DFT results

When substitutional vanadium on the Mg site in MgO (space group Fm3̄m) (charge +1, spin 1, about D4h symmetry, nucleus: Mg with 6 O at 2.08 to 2.13 Å, 3.0 Å from the atom with the most spin, mean of 8 alike) is calculated with DFT-HSE06 (remark: the isotropic part lacks core polarization), the ²⁵Mg principal hyperfine coupling constant of smallest magnitude is -0.25 MHz, the intermediate-magnitude principal value of the ²⁵Mg hyperfine tensor is -0.25 MHz and the ²⁵Mg principal hyperfine coupling constant of largest magnitude is -0.77 MHz.

We ran r2SCAN+rVV10 on the etch step (*Si)3Si• + IF5(g) → (*Si)3SiF + IF4(g) (the dangling bond taking F from IF5) on (111)-oriented silicon in which every top surface atom carries one H atom (simulation cell of 1.15 nm²) (remark: this method missed its lab check on barriers; semilocal DFT tends to lower or remove radicals' barriers) and found that its activation energy from the adsorbed state is 0.23 eV and its transition-state energy relative to the separated reactants is -0.13 eV.

When an ordered monolayer of the carboxylic acid C7H6O2 (R-COOH → RCOO* + ½ H2, R = phenyl) on (111) face of bare palladium (molecules packed at 5.09 per nm², 2 to a cell) is calculated with BEEF-vdW on rev-vdW-DF2 geometries (remark: not checked against measurements; r2SCAN+rVV10's magnetism here may be an artefact), the work function of the bare surface is 5.48 eV.

When the etch step (*Ge)(*GeH)2GeCl + HF(g) → (*Ge)(*GeH)GeClF + *GeH2 (HF breaking the Ge-Ge chain bond) on (110)-oriented germanium in which every top surface atom carries one H atom (simulation cell of 1.36 nm²) is calculated with RPBE//r2SCAN+rVV10 (remark: not checked against measurements), the reactant adsorption energy (negative if bound) is -0.14 eV, the product energy relative to the separated reactants is 1.43 eV and the reaction energy from separated reactants to product at the most favorable site found is 1.35 eV.